1. gadolinium nickel phosphide GdNiP (P63/mmc), (10-14) face, NiP termination above 2 Gd: r²SCAN electron work function 3.6 eV
2. intermetallic CaIn (Pm-3m), (100) face, a half layer of Ca termination above In: r²SCAN electron work function 2.7 eV
3. intermetallic La7Pt3 (P63mc), (0001) face, La termination above 3 La: r²SCAN electron work function 2.7 eV
4. titanium vanadium nitride Ti3VN4 (Pm-3m), (100) face, Ti2N2 termination above TiVN2: r²SCAN electron work function 2.8 eV
5. ScSn2 (I41/amd), (103) surface, ending in Sn over Sn, Sn and Sc: r²SCAN electron work function 4.3 eV
6. LaYbSe3 (Cmcm), (001) surface, ending in Se over Yb: r2SCAN+rVV10 electron work function 5.6 eV
7. lanthanum nickel antimonide LaNiSb2 (P4/nmm), (101) face, Sb termination above NiSb: r²SCAN electron work function 4.3 eV
8. hafnium aluminum carbide Hf5Al2C3 (R-3m), (0001) face, Hf termination above C: r²SCAN electron work function 4.8 eV
9. intermetallic Mn3FeCo4 (P4/mmm), (100) face, Mn3Fe termination above 4 Co: r²SCAN electron work function 3.9 eV
10. NO3Zr8 (C2/m), (001) face, 2 O termination above 2 Zr: r²SCAN electron work function 4.0 eV
11. Hf (P6/mmm), (0001) face, a half layer of Hf termination above 2 Hf: r²SCAN electron work function 3.6 eV; vs observed: Hf (hcp, P63/mmc): work function = 3.6 eV (polycrystal)
12. Sr3CaCu4O8 (Pmmm), (010) surface, ending in Sr3CaO4 over Cu4O4: r²SCAN electron work function 2.7 eV